Computed values

Q: What does DFT-HSE06 give for NbMo5PtIr (Pmm2)?
A: The calculated band gap is 0.00 eV.

Q: What does DFT (LDA) give for Ti3Te (Cmcm)?
A: The density of states within about 0.2 eV of the Fermi level is 0.914 states/eV per atom.

Q: What does SevenNet-l3i5 (machine-learned potential) give for AuMoNiTi (P4mm)?
A: The volume is 15.4 Å³ per atom.

Q: What does DFT-PBEsol give for Cl8InK2Tl (I-4) (at a pressure of 1 GPa)?
A: The lowest optical phonon at the zone centre (negative if imaginary) is 34.49 cm⁻¹, the mean electronic relative permittivity is 3.114, the long-wavelength refractive index (mean over directions) is 1.765 and the birefringence (extraordinary less ordinary index) is -0.010.

Q: What does PET-OMat-S (machine-learned potential) give for Co4Ge6MoW (I4/mmm)?
A: The energy of formation is 0.10 eV per atom.

Task: estimate the SevenNet-0 (machine-learned potential) result for AgF6NaSn2 (R3).
Answer: elastic constant C44 6.15 GPa, Poisson's ratio (Hill average) 0.394, longitudinal speed of sound in a polycrystal 2.264 km/s, transverse speed of sound in a polycrystal 0.946 km/s and elastic Debye temperature 125.3 K

Task: estimate the DFT-PBEsol result for BaCaBiBr (R-3m).
Answer: energy of formation -1.49 eV per atom

Q: What does DFT-HSE06 give for MgZn3SSe3 (Pmm2)?
A: The calculated band gap is 2.81 eV.